Calculated properties

r2SCAN+rVV10 run on Y₄CuAt₅ (space group C2/m) finished: nearest neighbours (Y–Cu) = 2.66 Å, nearest neighbours (Y–At) = 3.20 Å